Simulation summary

GaAlAs2 in the P-4m2 structure with 6.25% substitution of Ga by C (6.8×10²⁰ cm⁻³), ordered alloy, neutral dopants in a periodic supercell, undoped r2SCAN lattice parameters, without SOC / DFT (r2SCAN) (remark: not checked against measurements; the conduction band edge is ill-defined) / shift on doping of the lowest level into which the conduction band edge splits (majority spin): -0.951 eV / spectral weight of the lowest level into which the conduction band edge splits (majority spin): 19 % / shift on doping of the second-lowest level into which the conduction band edge splits (majority spin): -0.079 eV / spectral weight of the second-lowest level into which the conduction band edge splits (majority spin): 45 % / shift on doping of the third-lowest level into which the conduction band edge splits (majority spin): 0.056 eV / spectral weight of the third-lowest level into which the conduction band edge splits (majority spin): 17 %
Ga-site-doped GaP (F-43m) with 3.9×10²⁰ C atoms per cm³ (1.56% of that sublattice), without spin-orbit coupling, periodic arrangement of neutral dopant atoms, undoped bulk r2SCAN cell dimensions / TASK on r2SCAN geometries (remark: not checked against measurements) / shift on doping of the lowest level into which the conduction band edge splits (majority spin): -0.086 eV / spectral weight of the lowest level into which the conduction band edge splits (majority spin): 49 % / shift on doping of the second-lowest level into which the conduction band edge splits (majority spin): 0.049 eV / spectral weight of the second-lowest level into which the conduction band edge splits (majority spin): 37 %
cubic SrTiO3 (Pm-3m) with Nb on 12.5% of the Ti sites (2.1×10²¹ cm⁻³), periodic array of neutral dopants, at the undoped r2SCAN lattice, no spin-orbit coupling / HSE06 on r2SCAN geometries (remark: not checked against measurements; forms that distort the whole host were lower) / shift on doping of the lowest level into which the conduction band edge splits (minority spin): -0.099 eV / spectral weight of the lowest level into which the conduction band edge splits (minority spin): 78 % / shift on doping of the second-lowest level into which the conduction band edge splits (minority spin): 0.293 eV / spectral weight of the second-lowest level into which the conduction band edge splits (minority spin): 21 %
Pb-doped GaAs (F-43m, 6.25% of Ga sites substituted, 1.4×10²¹ cm⁻³), without spin-orbit coupling, periodic arrangement of neutral dopant atoms, undoped bulk r2SCAN cell dimensions / TASK on r2SCAN geometries (remark: not checked against measurements; its carriers are neither clearly free nor bound; the conduction band edge is ill-defined) / shift on doping of the lowest level into which the conduction band edge splits (minority spin): -0.368 eV / spectral weight of the lowest level into which the conduction band edge splits (minority spin): 55 % / shift on doping of the second-lowest level into which the conduction band edge splits (minority spin): 0.198 eV / spectral weight of the second-lowest level into which the conduction band edge splits (minority spin): 43 %
MgZnO2:Mo (space group Pmc2₁) with Mo substituting 12.5% of Mg, [Mo_Mg] = 2.6×10²¹ cm⁻³, ordered alloy, periodic array of neutral dopants, at the undoped r2SCAN lattice, site symmetry 1, no spin-orbit coupling / HSE06 on r2SCAN geometries (remark: not checked against measurements; the host is distorted throughout the cell; another form is close in energy, and other methods may prefer it; the conduction band edge is ill-defined) / shift on doping of the lowest level into which the conduction band edge splits (minority spin): -1.451 eV / spectral weight of the lowest level into which the conduction band edge splits (minority spin): 45 % / shift on doping of the second-lowest level into which the conduction band edge splits (minority spin): 0.881 eV / spectral weight of the second-lowest level into which the conduction band edge splits (minority spin): 44 %
As-site-doped InAs (F-43m) with 5.6×10²⁰ N atoms per cm³ (3.12% of that sublattice), periodically repeated neutral impurity, at the pure host's r2SCAN+rVV10 lattice constants, SOC not included / LAK on r2SCAN geometries (remark: not checked against measurements) / shift on doping of the lowest level into which the conduction band edge splits: -0.350 eV / spectral weight of the lowest level into which the conduction band edge splits: 80 % / shift on doping of the second-lowest level into which the conduction band edge splits: 0.765 eV / spectral weight of the second-lowest level into which the conduction band edge splits: 14 %
Si3Ge in the P-4m2 structure with 6.25% substitution of Ge by Se (7.5×10²⁰ cm⁻³), ordered alloy, neutral dopants in a periodic supercell, undoped r2SCAN lattice parameters, without SOC / HSE06 on r2SCAN geometries (remark: not checked against measurements; its carriers are neither clearly free nor bound; the conduction band edge is ill-defined) / shift on doping of the lowest level into which the conduction band edge splits: -0.460 eV / spectral weight of the lowest level into which the conduction band edge splits: 68 % / shift on doping of the second-lowest level into which the conduction band edge splits: 0.217 eV / spectral weight of the second-lowest level into which the conduction band edge splits: 22 %
hexagonal SiC (4H, P6₃mc) containing 3.8×10²⁰ Sb atoms/cm³ in place of 0.781% of the C atoms, neutral impurity under periodic boundary conditions, hexagonal-layer site surrounded by 4 Si, site-symmetry group 3m, cell held at the undoped r2SCAN lattice, without spin-orbit coupling / TASK on r2SCAN geometries (remark: not checked against measurements; another form is close in energy, and other methods may prefer it) / shift on doping of the lowest level into which the conduction band edge splits: -0.294 eV / spectral weight of the lowest level into which the conduction band edge splits: 23 % / shift on doping of the second-lowest level into which the conduction band edge splits: 0.001 eV / spectral weight of the second-lowest level into which the conduction band edge splits: 72 %
MgZnO2:Sb (space group Pmc2₁) with Sb substituting 12.5% of Mg, [Sb_Mg] = 2.6×10²¹ cm⁻³, long-range-ordered alloy, q = 0 dopant with periodic images, r2SCAN lattice of the undoped host, site point group m, no SOC / LAK on r2SCAN geometries (remark: not checked against measurements; the host is distorted throughout the cell; another form is close in energy, and other methods may prefer it; the conduction band edge is ill-defined) / shift on doping of the lowest level into which the conduction band edge splits (minority spin): -2.379 eV / spectral weight of the lowest level into which the conduction band edge splits (minority spin): 26 % / shift on doping of the second-lowest level into which the conduction band edge splits (minority spin): 0.750 eV / spectral weight of the second-lowest level into which the conduction band edge splits (minority spin): 67 %
cubic SrTiO3 (Pm-3m) with Sn on 6.25% of the Ti sites (1.0×10²¹ cm⁻³), periodic array of neutral dopants, at the undoped r2SCAN lattice, no spin-orbit coupling / HSE06 on r2SCAN geometries (remark: not checked against measurements; forms that distort the whole host were lower) / shift on doping of the lowest level into which the conduction band edge splits: 0.065 eV / spectral weight of the lowest level into which the conduction band edge splits: 76 % / shift on doping of the second-lowest level into which the conduction band edge splits: 0.390 eV / spectral weight of the second-lowest level into which the conduction band edge splits: 17 %
titanium-doped 2H-MoS2 (P63/mmc) at a doping level of 3.7×10²⁰ atoms/cm³ (2% Mo-site substitution), bulk layered structure, periodically repeated neutral impurities, r2SCAN+rVV10 lattice of the pure host, spin-orbit coupling not included / LAK on r2SCAN+rVV10 geometries (remark: not checked against measurements; its carriers just fill a band of the ordered array, and might be free in a random alloy) / shift on doping of the lowest level into which the conduction band edge splits: 0.024 eV / spectral weight of the lowest level into which the conduction band edge splits: 89 % / shift on doping of the second-lowest level into which the conduction band edge splits: 0.070 eV / spectral weight of the second-lowest level into which the conduction band edge splits: 8 %
β-Ga2O3 (C2/m) with 4.17% As occupancy of the Ga sublattice (N_As = 1.6×10²¹ cm⁻³), neutral dopant in a periodic supercell, site coordinated by 6 O, undoped r2SCAN lattice parameters, Cs site symmetry, without SOC / DFT (r2SCAN) (remark: not checked against measurements; another form is close in energy, and other methods may prefer it; the conduction band edge is ill-defined) / shift on doping of the lowest level into which the conduction band edge splits: -1.615 eV / spectral weight of the lowest level into which the conduction band edge splits: 26 % / shift on doping of the second-lowest level into which the conduction band edge splits: 0.399 eV / spectral weight of the second-lowest level into which the conduction band edge splits: 72 %
heavily vanadium-doped germanium (Fd-3m, 3.12% of sites substituted, 1.4×10²¹ cm⁻³), periodic charge-neutral doping, pristine r2SCAN lattice constants, SOC not included, using the L-valley conduction band edge / HSE06 on r2SCAN geometries (remark: not checked against measurements) / shift on doping of the lowest level into which the conduction band edge splits (majority spin): 0.022 eV / spectral weight of the lowest level into which the conduction band edge splits (majority spin): 63 % / shift on doping of the second-lowest level into which the conduction band edge splits (majority spin): 0.543 eV / spectral weight of the second-lowest level into which the conduction band edge splits (majority spin): 12 %
Si-site-doped SiGe (F-43m) with 7.3×10²⁰ S atoms per cm³ (3.12% of that sublattice), ordered alloy phase, neutral dopant superlattice, r2SCAN cell parameters of the undoped host, -43m symmetry at the dopant, SOC excluded / TASK on r2SCAN geometries (remark: not checked against measurements; another form is close in energy, and other methods may prefer it; its carriers are neither clearly free nor bound; the conduction band edge is ill-defined) / shift on doping of the lowest level into which the conduction band edge splits: -0.353 eV / spectral weight of the lowest level into which the conduction band edge splits: 33 % / shift on doping of the second-lowest level into which the conduction band edge splits: -0.044 eV / spectral weight of the second-lowest level into which the conduction band edge splits: 25 % / shift on doping of the third-lowest level into which the conduction band edge splits: 0.168 eV / spectral weight of the third-lowest level into which the conduction band edge splits: 39 %
InAlP2 in space group P-4m2 doped to 3.4×10²⁰ cm⁻³ with Se on the P sublattice (1.56% of sites), ordered alloy, neutral dopants in a periodic supercell, undoped r2SCAN lattice parameters, without SOC / TASK on r2SCAN geometries (remark: not checked against measurements) / shift on doping of the lowest level into which the conduction band edge splits: -0.121 eV / spectral weight of the lowest level into which the conduction band edge splits: 38 % / shift on doping of the second-lowest level into which the conduction band edge splits: 0.011 eV / spectral weight of the second-lowest level into which the conduction band edge splits: 59 %
Zn2SnO4 (P4122) with 12.5% Si substitution for Zn (3.1×10²¹ cm⁻³), neutral dopants periodically arranged on sites of symmetry 1 with 4-fold oxygen coordination, undoped lattice constants from r2SCAN, SOC omitted / LAK on r2SCAN geometries (remark: not checked against measurements; the host is distorted throughout the cell; the conduction band edge is ill-defined) / shift on doping of the lowest level into which the conduction band edge splits: -0.943 eV / spectral weight of the lowest level into which the conduction band edge splits: 70 % / shift on doping of the second-lowest level into which the conduction band edge splits: 1.162 eV / spectral weight of the second-lowest level into which the conduction band edge splits: 17 %
cubic SrTiO3 (Pm-3m) containing 6.2×10²⁰ cm⁻³ substitutional Ge on Ti sites (3.7% site fraction), without spin-orbit coupling, periodic arrangement of neutral dopant atoms, undoped bulk r2SCAN cell dimensions / TASK on r2SCAN geometries (remark: not checked against measurements) / shift on doping of the lowest level into which the conduction band edge splits: 0.018 eV / spectral weight of the lowest level into which the conduction band edge splits: 86 % / shift on doping of the second-lowest level into which the conduction band edge splits: 0.213 eV / spectral weight of the second-lowest level into which the conduction band edge splits: 11 %
2H-WS2 (P63/mmc) with I on 6.25% of the S sites (2.3×10²¹ cm⁻³), bulk layered crystal, periodic array of neutral dopants, at the undoped r2SCAN+rVV10 lattice, no spin-orbit coupling / HSE06 on r2SCAN+rVV10 geometries (remark: not checked against measurements; its carriers are neither clearly free nor bound; the conduction band edge is ill-defined) / shift on doping of the lowest level into which the conduction band edge splits: -0.678 eV / spectral weight of the lowest level into which the conduction band edge splits: 26 % / shift on doping of the second-lowest level into which the conduction band edge splits: -0.232 eV / spectral weight of the second-lowest level into which the conduction band edge splits: 53 %
bromine-doped 2H-WSe2 (P63/mmc) at a doping level of 6.7×10²⁰ atoms/cm³ (2.08% Se-site substitution), bulk layered structure, periodically repeated neutral impurities, r2SCAN+rVV10 lattice of the pure host, spin-orbit coupling not included / LAK on r2SCAN+rVV10 geometries (remark: not checked against measurements) / shift on doping of the lowest level into which the conduction band edge splits (majority spin): -0.166 eV / spectral weight of the lowest level into which the conduction band edge splits (majority spin): 40 % / shift on doping of the second-lowest level into which the conduction band edge splits (majority spin): -0.029 eV / spectral weight of the second-lowest level into which the conduction band edge splits (majority spin): 44 % / shift on doping of the third-lowest level into which the conduction band edge splits (majority spin): 0.048 eV / spectral weight of the third-lowest level into which the conduction band edge splits (majority spin): 10 %
hexagonal GaN (P63mc) with F substituting for 6.25% of the N atoms (2.7×10²¹ cm⁻³), periodic neutral dopants, r2SCAN lattice of the undoped material, dopant site symmetry m, SOC not included / TASK on r2SCAN geometries (remark: not checked against measurements; another form is close in energy, and other methods may prefer it; the conduction band edge is ill-defined) / shift on doping of the lowest level into which the conduction band edge splits: -2.440 eV / spectral weight of the lowest level into which the conduction band edge splits: 21 % / shift on doping of the second-lowest level into which the conduction band edge splits: 0.527 eV / spectral weight of the second-lowest level into which the conduction band edge splits: 68 %
hexagonal SiC (4H, P6₃mc) containing 7.6×10²⁰ O atoms/cm³ in place of 1.56% of the Si atoms, neutral charge state, periodic dopant images, hexagonal site coordinated by 4 C, cell held at the pristine r2SCAN lattice, point symmetry m (Cs), SOC neglected / HSE06 on r2SCAN geometries (remark: not checked against measurements; another form is close in energy, and other methods may prefer it) / shift on doping of the lowest level into which the conduction band edge splits (minority spin): -0.009 eV / spectral weight of the lowest level into which the conduction band edge splits (minority spin): 26 % / shift on doping of the second-lowest level into which the conduction band edge splits (minority spin): 0.074 eV / spectral weight of the second-lowest level into which the conduction band edge splits (minority spin): 52 %
O-substituted 4H-SiC (P63mc, 2.78% of Si atoms replaced, dopant density 1.3×10²¹ cm⁻³), neutral charge state, periodic dopant images, hexagonal site coordinated by 4 C, cell held at the pristine r2SCAN lattice, point symmetry m (Cs), SOC neglected / LAK on r2SCAN geometries (remark: not checked against measurements; another form is close in energy, and other methods may prefer it) / shift on doping of the lowest level into which the conduction band edge splits (majority spin): 0.093 eV / spectral weight of the lowest level into which the conduction band edge splits (majority spin): 64 % / shift on doping of the second-lowest level into which the conduction band edge splits (majority spin): 0.286 eV / spectral weight of the second-lowest level into which the conduction band edge splits (majority spin): 22 % / shift on doping of the third-lowest level into which the conduction band edge splits (majority spin): 0.576 eV / spectral weight of the third-lowest level into which the conduction band edge splits (majority spin): 9 %
chlorine-doped 2H-WS2 (P63/mmc) at a doping level of 7.7×10²⁰ atoms/cm³ (2.08% S-site substitution), bulk layered host, neutral dopants in periodic supercell geometry, lattice held at undoped r2SCAN+rVV10 values, site sym. 3m, w/o SOC / TASK on r2SCAN+rVV10 geometries (remark: not checked against measurements; another form is close in energy, and other methods may prefer it; its carriers are neither clearly free nor bound; the conduction band edge is ill-defined) / shift on doping of the lowest level into which the conduction band edge splits (majority spin): -0.299 eV / spectral weight of the lowest level into which the conduction band edge splits (majority spin): 18 % / shift on doping of the second-lowest level into which the conduction band edge splits (majority spin): -0.096 eV / spectral weight of the second-lowest level into which the conduction band edge splits (majority spin): 18 % / shift on doping of the third-lowest level into which the conduction band edge splits (majority spin): -0.055 eV / spectral weight of the third-lowest level into which the conduction band edge splits (majority spin): 23 %